Calculated properties

Q: What does PBE give for GeHg₄Se₈Sn (space group C2, monoclinic) (+1.2% uniaxial strain along [010])?
A: The maximum first-shell Sn–neighbour separation r_max is 2.585 Å and the mean strain normal to the load axis is -0.314 %.

Task: estimate the PBE result for barium copper tin selenide (space group Ama2, orthorhombic) (-1% biaxial strain in the (001) plane).
Answer: maximum first-shell Sn–neighbour separation r_max 2.606 Å and lattice strain Δd/d0 of the (001) planes 0.640 %

Task: estimate the r2SCAN result for Sn2S3Se (space group Imm2) (+2.4% uniaxial strain along [100]).
Answer: maximum first-shell Sn–neighbour separation r_max 2.708 Å and mean strain normal to the load axis -0.538 %

Task: estimate the PBE result for SnSi3Ge4 (space group Amm2) (-2.4% biaxial strain in the (010) plane).
Answer: maximum first-shell Sn–neighbour separation r_max 2.595 Å and lattice strain Δd/d0 of the (010) planes 1.308 %